Computed values

* rhombohedral Ge₅Si₉ [#160]: HSE06 calculated band gap 1.08 eV